Crystal; Space group; Case; Functional; Remark; Result
tetragonal GaAl₂P₃; I4̄m2, #119; +1% biaxial strain in the (100) plane; GGA-PBEsol; -; calculated smallest direct gap 1.679 eV
orthorhombic Ta₃AlC₄; Cmmm, #65; -; GGA-PBE; -; calculated band gap 0.00 eV
HfTiSi4; Amm2; -0.5% uniaxial strain along [001]; PET-MAD-S 1.6 (machine-learned potential); -; "energy relative to the unstrained cell 0.198 meV/atom; uniaxial stress, positive in tension -0.854 GPa"
tetragonal TaZrCN; P4/mmm, #123; -; PET-OMat-S (machine-learned potential); -; "shear modulus (Hill average) 158.4 GPa; Young's modulus (Hill average) 397.9 GPa; elastic constant C11 490.5 GPa; elastic constant C12 231.0 GPa; elastic constant C13 123.5 GPa; elastic constant C33 518.7 GPa"
orthorhombic Ag₂InGaTe₄; Ama2, #40; -; PW91; -; volume 34.2 Å³/atom
rorisite (CaFCl); P4/nmm, #129; at 5 GPa; GGA-PBEsol; -; static dielectric constant 8.5
Na5LiSe6; P-62m; -1.6% uniaxial strain along [001]; DFT-LDA; -; density of states within about 0.4 eV of the Fermi level 0.317 states/eV per atom
tetragonal NbCoAl₂; P4/mmm, #123; -; GGA-PBEsol; -; net magnetic moment 0.11 μB/atom
Tl2NCl; Pmn21; -; HSE06@PBE; -; calculated band gap 1.35 eV
cubic MgIn; Pm3̄m, #221; -; MACE-MPA-0 (machine-learned potential); without LO-TO splitting; highest zone-center phonon frequency 154 cm-1
LiPtGa2; Fm-3m; -; vdW-DF2; without LO-TO splitting; highest zone-center phonon frequency 244 cm-1
cubic K₂MgGeO₄; F4̄3m, #216; -; MACE-MPA-0 (machine-learned potential); -; lowest optical phonon at the zone centre (negative if imaginary) -168.4 cm⁻¹